| formula | symmetry | system | theory | remark | result | lab value |
|---|---|---|---|---|---|---|
| RbMgLiTe$_{2}$ | I-4m2, No. 119 | - | AM05 | - | volume 32 Å³ per atom | - |
| Zr3TiV2Ge4 | Amm2 | - | HISS+SOC | - | calculated band gap 0.0 eV | - |
| C$_{5}$N$_{4}$ | R3c, No. 161 | P = 1 GPa | HSE06+D3 | - | calculated smallest direct gap 7.419 eV | - |
| Y$_{2}$Pt$_{4}$ZnGa$_{3}$ | P-4m2, No. 115 | - | mBEEF | - | volume 18 Å³ per atom | - |
| TiPdGe | P-62m, No. 189 | uniaxial [0001] strain of +2.4%, laterally clamped | AM05 | - | density of states within about 0.2 eV of the Fermi level 0.594 states/eV per atom | - |
| MgGeO$_{3}$ | P2$_{1}$/m, No. 11 | - | MACE-MPA-0+D3(BJ) (machine-learned potential) | - | formation energy -2.3 eV per atom | MgGeO3 (phase not stated): formation enthalpy -1208.3 kJ/mol (298 K) |
| Yb$_{2}$O$_{2}$S | P-3m1, No. 164 | P = 3 GPa | N12-SX | 4f levels left out | calculated smallest direct gap 4.545 eV; hole mass (harmonic mean over directions) 0.846 m_e | - |
| Ag$_{2}$PdSn | P2$_{1}$/m, No. 11 | [010]–[100] shear strain: +4.5% | PET-OMAD-S (machine-learned potential) | - | energy relative to the unstrained cell 1.197 meV/atom; shear stress 0.526 GPa | - |
| BaAu$_{2}$HfS$_{4}$ | I222, No. 23 | - | HSE06 hybrid DFT | - | density 6.545 g/cm³; lattice constant a 6.233 Å; lattice constant b 8.211 Å; lattice constant c 8.308 Å; mean distance from the S site to its 2 nearest neighbours 2.367 Å | - |
| Tl$_{5}$AgO$_{2}$Te | P4/mmm, No. 123 | - | DFT (PBEsol) | - | formation energy -0.2 eV per atom | - |
| UPtSn | P-62m, No. 189 | uniaxial [1-100] strain of +1.5%, laterally clamped | PET-OMat-S (machine-learned potential) | - | energy relative to the unstrained cell 2.084 meV/atom; uniaxial stress, positive in tension 1.947 GPa | - |
| ZrSn$_{2}$S$_{4}$Se$_{2}$ | C2/m, No. 12 | (001)-plane biaxial strain: +3% | PET-MAD-S 1.6+D3(BJ) (machine-learned potential) | - | volume 25 Å³ per atom | - |